Computed values

| compound | space group | method | remark | Dsw [meV Å²] | A_exch [pJ/m] |
|---|---|---|---|---|---|
| KNiTc2O8 | #12 | DFT-r2SCAN | - | 362 | 0.76 |
| CaMgNi4 | F-43m | DFT-r2SCAN | - | 579 | 3.9 |
| Ba2SrNbO6 | C2/m | DFT-r2SCAN | - | 636 | 1.6 |
| Y2RhSi2 | C2/m | DFT-r2SCAN | - | 739 | 1.8 |
| RuSb2O6 | #136 | DFT-r2SCAN | - | 274 | 0.21 |
| Cr2ZrTaO8 | #65 | DFT-r2SCAN | - | 223 | 3.4 |
| V4Cr3Fe | P4/mmm | DFT-r2SCAN | - | 4660 | 26 |
| TaCoNi4 | #191 | DFT-r2SCAN | - | 305 | 2.2 |
| HfCoIr | #74 | DFT-r2SCAN | - | 607 | 9.6 |
| Mo3CrB4 | Amm2 | DFT-r2SCAN | - | 334 | 3.0 |
| double perovskite Sr2MgOsO6 | - | DFT-r2SCAN | - | 168 | 1.1 |
| Eu3Pt7B2 | #166 | r²SCAN+U | - | 30 | 1.2 |
| Ni2IrGe | #123 | DFT-r2SCAN | - | 469 | 3.4 |
| Cs2KCu2Cl6 | C2/m | DFT-r2SCAN | - | 66 | 0.08 |
| Sr2Ag2RuO6 | #12 | DFT-r2SCAN | - | 82 | 0.33 |
| BaSrBiMgO6 | #216 | DFT-r2SCAN | - | 763 | 2.2 |
| KSiF6 | #166 | DFT-r2SCAN | - | 173 | 0.65 |
| CsReCl6 | R-3 | DFT-r2SCAN | - | 385 | 1.4 |
| CaPtSbO6 | #163 | DFT-r2SCAN | - | 387 | 1.3 |
| KRa4F10 | #87 | DFT-r2SCAN | - | 415 | 0.52 |
| Fr3Mn2O8 | #166 | DFT-r2SCAN | - | 301 | 0.44 |
| CoFeAlO4 | #76 | DFT-r2SCAN | - | 233 | 2.7 |
| YBiRuO6 | #163 | DFT-r2SCAN | - | 338 | 2.4 |
| Ba2YTiO6 | #225 | DFT-r2SCAN | - | 700 | 1.9 |
| Sc6NiSn2 | #189 | DFT-r2SCAN | - | 635 | 4.9 |
| Ba3Rh2HfO9 | P-3m1 | DFT-r2SCAN | - | 559 | 2.2 |
| BaCoRuO5 | #2 | DFT-r2SCAN | - | 1030 | 4.0 |
| V2WMn3 | P4/mmm | DFT-r2SCAN | may be wrong, to judge by measurements | 3810 | 39 |
| LaCu3Ni4O12 | #204 | DFT-r2SCAN | - | 375 | 3.1 |
| CeCoFe2O6 | #34 | DFT-r2SCAN | - | 647 | 6.5 |
| Sc6GaAs2 | #189 | DFT-r2SCAN | - | 585 | 7.6 |
| Cs2NaCu2Cl6 | #12 | DFT-r2SCAN | - | 79 | 0.10 |